First-principles data

Compound; Symmetry; Functional; Result
BaAuH; Cmcm, orthorhombic; DFT (r2SCAN); volume 23.6 Å³ per atom
YCu₂Ag₃; P6/mmm, hexagonal; DFT (r2SCAN); energy of formation -0.07 eV per atom